Computed values

| Formula | Case | Method | Remark | Areal density of contacts between oxygen in the film and nitrogen in the electrode [per nm²] | Shortest distance from a film oxygen atom to an electrode nitrogen atom [angstrom] | Average O(film)–N(electrode) bond length [angstrom] | Areal density of contacts between oxygen in the film and titanium in the electrode [per nm²] | Shortest distance from a film oxygen atom to an electrode titanium atom [angstrom] | Average O(film)–Ti(electrode) bond length [angstrom] |
|---|---|---|---|---|---|---|---|---|---|
| short-circuited TiN(111)/Hf0.5Zr0.5O2(001)/TiN(111) capacitor with a polar Pca2_1 film and N-terminated electrodes | 8 cation planes thick, ordered alloy, rock-salt TiN strained to fit the film, abrupt single-domain model, polarization counted from cubic fluorite, with 1 O added for each outermost cation at its top interface, polarized away from the top interface, at the interface that the polarization points away from | r²SCAN+rVV10 | not checked against measurements; an electrode reconstructed | 1.3 | 1.22 | 1.22 | 18.9 | 1.71 | 1.91 |